First-principles data

Calculations on monoclinic ordered W0.5Mo1.5C (Pc) with r2SCAN yield a D_calc of 11.05 g/cm3, an energy relative to competing phases of 20 meV/atom, a cohesive energy of 6.79 eV/atom and a DOS(EF) of 0.52 per eV per atom.
With r2SCAN, we obtain for rhombohedral TcSn2La12SrO24 (R3) (remark: the magnetic order is undecided) a highest magnetic moment on any atom of 1.73 μB, a saturation magnetization of 0.05 T and an energy change from FM to the most stable non-FM ordering of 0.0 meV per magnetic atom.
With TASK, we obtain for orthorhombic RhAlLa2O6 (Pmc21) a computed difference between the minimum direct gap and the fundamental gap with the TASK functional of 0.00 eV.
With r²SCAN+rVV10, we obtain for Ga2Ge2AsTe (R3m) a magnetization M of 0.00 Bohr magnetons per atom.
Calculations on trigonal Ni2Co (P-3m1) with r2SCAN yield an atomic volume of 10.6 A^3/atom.
Calculations on Th4Ir3 (I-43d) with r2SCAN yield a computed energy gap of 0.00 eV.
With r2SCAN, we obtain for monoclinic MoLi47O24 (Pm) a highest magnetic moment on any atom of 2.12 μB, a saturation magnetization of 0.00 T and an energy change from FM to the most stable non-FM ordering of -2 meV per magnetic atom.
With r2SCAN, we obtain for NiRh4Ga3 (Pmmm) an atomic volume of 13.2 A^3/atom.
Calculations on the trigonal Ir3ZrHf2Li3Si3 (0001) surface (P3m1) with r2SCAN (remark: may be polar) yield a surface energy γ of 1.63 J/m^2.
Calculations on trigonal WO3 (P-3) with r2SCAN yield a G-modulus of 50 GPa and a modulus of elasticity of 132 GPa.
Calculations on triclinic Mo7TeO24 (P1) with HSE06 yield a computed energy gap of 3.02 eV.
Calculations on the rhombohedral Nb4Pt2N3 (0001) surface (R-3m) (sites: 1) with RPA, on RPBE's structures yield an adsorption energy ΔE_ads of H at the random-phase approximation (RPA) level of -0.11 eV, a RPA adsorption energy of OH of 0.34 eV and a RPA adsorption energy of H relative to that of OH of -0.45 eV.
With r2SCAN, we obtain for trigonal NiI2O6 (P3) a K0 of 39 GPa.
Calculations on the (111) surface of half-Heusler NbCoSb (F-43m) with r2SCAN yield a surface energy γ of 1.18 J/m^2.
With HSE06+D3, we obtain for PtTeO3 (Pnma) a magnetization M of 0.00 Bohr magnetons per atom.
With r2SCAN, we obtain for the rhombohedral TiTl2F6 (01-12) surface (R-3m) a surface energy γ of 0.11 J/m^2.